Calculations on Sc replacing Zr (ScZr) in C4 Mo1 Ti2 Zr1 (R3m) (1-in-4 replacement) with r²SCAN+SOC yield a N(E) within ~0.4 eV of E_F of 0.240 states/eV per atom.

Calculations on Ge replacing Ga (GeGa) (site 1 of 2) in Ga6 Mg1 Sc1 (P4/mmm) (1-in-24 replacement) with hybrid DFT (HSE06) yield a N(E) within ~0.4 eV of E_F of 0.339 states/eV per atom.